First-principles data

Task: estimate the RPBE//rev-vdW-DF2 result for the reaction H2* → 2 H* on Ru(0001) precovered with 3.1 Me-amd per nm² (1.59 nm² cell, Me-amd: N,N'-dimethylacetamidinate) (remark: no saddle was found on the path; the top lies below the separated reactants or products).
Answer: ΔE from the separately adsorbed products to the top of the proposed path 0.80 eV and top of the proposed energy profile, with the gas-phase reactant as the zero of energy 0.03 eV

Q: What does DFT-r2SCAN give for a Zr_Al center in Al3Ru2 (space group No. 139) (most stable of the symmetry-inequivalent sites) (remark: not checked against measurements)?
A: The solution energy of Zr relative to bulk Zr and bulk Al is -0.05 eV.

Task: estimate the r²SCAN on HSE06 geometries result for the Li_Al–Sc_Al center in wurtzite AlN (space group No. 186) (charge -1, spin 1/2, about Cs symmetry, nucleus: N with 4 Al at 1.89 to 1.91 Å, 2.89 Å from the atom with the most spin, mean of 2 alike) (remark: in a test radical the isotropic part was over 25% off the all-electron value).
Answer: a_iso(¹⁴N) 4.34 MHz and nitrogen-14 anisotropic hyperfine parameter (A∥ − a)/2 2.45 MHz

Q: What does DFT-r2SCAN give for Co (space group No. 194) ((0001)[1-100] shear with a fixed superimposed hydrostatic pressure of 4 GPa, other stresses relaxed to their hydrostatic values, stress and strain in excess of the hydrostatic preload)?
A: The true shear stress at a shear strain of 8.3% is 4.12 GPa, the true shear stress at a shear strain of 8.8% is 4.11 GPa and the true shear stress at a shear strain of 9.2% is 4.04 GPa.

Q: What does DFT-r2SCAN give for an O atom (bonded to 1 In and 3 Zn; 2.62 Å from the defect) at an O vacancy with one H 2.1 Å away (charge -1; as H on metal; the missing O was bonded to 2 Ga and 1 Zn; the metals nearest to the vacant site are Ga at 1.4 Å, Ga at 1.4 Å, Zn at 2.1 Å, In at 3.1 Å and Zn at 3.1 Å) in In-Ga-Zn oxide (amorphous, 1:1:2 metal atomic ratio) (remark: such values missed their lab check; a learned potential made the glass; metals trap two of the electrons, and in HSE06 such forms are almost never as stable as charge +1)?
A: The ¹⁷O NMR quadrupolar coupling parameter C_Q is 2.04 MHz and the electric field gradient asymmetry parameter is 0.23.

Q: What does r²SCAN+rVV10 give for a single niobium adatom at an A-type step, with its square microfacet, on Re(0001)?
A: The nearest-neighbor Re distance at the step foot is 2.57 Å, the q_B at the foot of the step is 0.77 e and the size of the Hirshfeld local spin moment at the step foot is 0.00 Bohr magnetons.

Task: estimate the PBEsol on HSE06 geometries result for Ag on Zn's site next to a vacancy of Zn in wurtzite ZnO (space group P63mc) (charge 0, spin 1/2, about Cs symmetry, nucleus: Ag with 4 O at 1.89 to 2.29 Å, part of the defect, 4.58 Å from the atom with the most spin) (remark: not a gapped ground state in this method).
Answer: Voronoi atomic spin population ρ -0.003 electrons

Task: estimate the DFT-r2SCAN result for InGaZnO4 (R3m) with Ta on 11.1% of the Zn sites (1.4×10²¹ cm⁻³) (crystal with Ga and Zn in separate layers, periodic array of neutral dopants, at the undoped r2SCAN lattice, site symmetry m, no spin-orbit coupling) (remark: not checked against measurements; another form is close in energy, and other methods may prefer it).
Answer: Fermi energy measured from the bottom of the conduction band for rigid filling of the undoped host bands with as many electrons 1.875 eV and DOS(E_F) of the pristine host under equivalent rigid-band electron doping 3.1e+21 per eV per cm³